Q: What does one-shot HSE06 on r2SCAN+rVV10 orbitals and geometries give for a free-standing (100) film of 8 cation layers cut from tetragonal (P42/nmc) ZrO2 (indexed on a 3.6 × 3.6 × 5.2 Å cell, 2×1 cell, bare) (remark: not checked against measurements; the film left that phase as it relaxed, and what it became depends on the search)?
A: The surface excess energy per unit area relative to the parent crystal, averaged over both sides is 1.164 J/m² and the relative energy ΔE referenced to monoclinic P21/c bulk is 436.5 meV per cation.

Task: estimate the PBEsol on r2SCAN+rVV10 geometries result for an isolated slab with 8 metal-atom layers built from bulk ferroelectric Pca21 HfO2 in the (101) orientation (polar axis along c, under +1.5% biaxial strain, clean surfaces) (remark: not checked against measurements; includes the effect of the field from its faces' net charge; it may have no barrier to the lower form; only metastable).
Answer: (E_slab − N·E_bulk)/(2A), with E_bulk at the same strain as the slab 1.879 J/m² and energy relative to the unstrained bulk monoclinic (P21/c) phase 626.4 meV per cation